Calculated properties

La2TaN3O (space group Immm, orthorhombic)
functional: DFT-PBEsol
G_Hill: 95.90 GPa
E_VRH: 246.5 GPa
Poisson's ratio from the Hill-averaged bulk and shear moduli: 0.285
polycrystalline longitudinal elastic wave velocity vl: 6.160 km/s
S-wave velocity of the polycrystalline material: 3.377 km/s

NaSrBi (space group P-62m), (10-10) surface, 21.6 Å film
functional: WC
E_surf: 0.71 J/m^2

Ir3Al4 (space group R-3m, rhombohedral)
functional: DFT-r2SCAN
mean density of states in a window of roughly ±0.4 eV centred on EF: 0.377 states/eV per atom

AgP2VS6, Mg substituting for P in a sheet, 1 in 4
functional: DFT-r2SCAN
remark: not the ground state; doubtful: the reference from which the result counts may be unsound
substitutional energy: 0.52 eV

Hf2SiAsTe2, sheet
functional: TM
electron work function: 4.29 eV

MgLaZnIn (space group F-43m, cubic), Hg_In, doped with 25% mercury
functional: DFT (LDA)
calculated HOMO-LUMO energy gap ΔEHL: 0.000 eV

Y5Nb2O12 (space group C2/m)
functional: DFT-PBEsol
atomic volume: 13.2 Å³/atom

InGa5Se2S4 (space group Cm, monoclinic)
functional: HSE06+D3
a: 16.32 Å
b lattice parameter: 3.690 Å
cell length c: 11.70 Å
mass density: 4.345 g/cm^3
mean nearest-neighbour (NN) spacing: 2.377 Å
conventional unit-cell parameter β: 125.6 degrees

Ta5W (space group Cmmm)
functional: r²SCAN+SOC
mean density of states in a window of roughly ±0.4 eV centred on EF: 1.088 states/eV per atom

W2Co3Ni3 (space group R32, rhombohedral), (10-10) facet, thickness t = 5.8 Å
functional: EAM (force field)
E_surf: 1.64 J/m^2

GeSi2 (space group P21/m, monoclinic), (1 0 0) facet, hydrogen-terminated film, 11.0 Å thick
functional: DFT-HSE06
calculated lowest direct bandgap: 1.777 eV
surface energy referenced to the bulk and molecular H2: 0.598 J/m^2

Gd2BiO2 (space group I4/mmm, tetragonal), (1 0 0) facet, thickness t = 5.8 Å
functional: DFT-PBEsol
mean nearest-neighbour (NN) spacing: 2.354 Å
separation of the film's two opposite outermost atomic planes: 3.974 Å
minimum interatomic distance: 2.133 Å

MgPb7Se8 (space group P-1, triclinic), neutral V_Se (site 2 of 4), 32-atom supercell, elemental reference states
functional: DFT-HSE06
remark: doubtful: it includes the strain energy of another functional's geometry
formation energy: 2.40 eV

YScN2 (space group R3m, rhombohedral), As_N (site 8 of 8), site fraction 1/24
functional: SG4
substitutional energy: 3.27 eV

FeCoPdNi (space group P4mm, tetragonal), neutral V_Pd, 32-atom supercell, elemental reference states
functional: PET-OMat-S (machine-learned potential)
formation energy: 1.44 eV

Ir5InAl4 (space group P4/mmm), (110) surface, 8.4 Å film
functional: PET-MAD-S 1.6 (machine-learned potential)
E_surf: 2.09 J/m^2